* B substituting for Si at the Σ9 (221)[1-10] symmetric tilt grain boundary in diamond-cubic Si, most stable site, charge -1, one solute atom per 1.33 nm²: DFT-r2SCAN (remark: no finite-size charge correction) nearest Si neighbor distance of the B solute 2.03 angstrom, Bader charge on the B solute atom -1.74 e, Voronoi volume V$_V$ of solute B 14.2 Å³
* N in-diffusion at the Si/Ti-terminated C54-TiSi$_2$(131) surface, axes a < b < c, 1.4 N atoms/nm², from its most stable site up to 2.15 Å deep to that 2.15 to 4.3 Å deep: rev-vdW-DF2 (remark: not checked against measurements; not the effective barrier, as the route passes a lower minimum that would trap the atom) energy of the saddle point relative to the starting site, without zero-point energy 1.23 eV
* cleavage of the Ge–Ge bond in GeH$_2$(GeH$_3$)-GeH$_3$ (Ge cluster model) by F⁻ in aqueous solution, no extra explicit H2O, [etchant] = 1 M, direct route, no adduct: ωB97M-V/C-PCM//B3LYP-D4 (remark: this method missed its lab check; with so few waters the separated reactants lie too high, so the etchant seems too reactive) complexation free energy at 25 °C (reactant complex minus separated reactants) 17.8 kJ/mol, ΔG$_{PC}$ relative to isolated reactants (T = 25 °C) 55.3 kJ/mol
* the aqueous cleavage of the Ge-Si bond of Ge(OH)-Si at a corner of a ten-atom cage cut from silicon and capped with H, as on a (111) face, with Si elsewhere (a cluster model of SiGe) by HF2⁻, 3 further explicit waters, etchant at 1 mol/L, direct path with no adduct: PBE0-D3(BJ)/SMD//B3LYP-D4 (remark: this method missed its lab check; a lower path may exist; ωB97M-V's barriers for Ge and SiGe are far above those from measured etch rates) ΔG‡ at 25 °C (maximum rise in G from the reactants or any prior minimum) 150.2 kJ/mol, lg(k/s⁻¹) per bond from Eyring theory at 25 °C and c(etchant) = 1 mol/L -13.5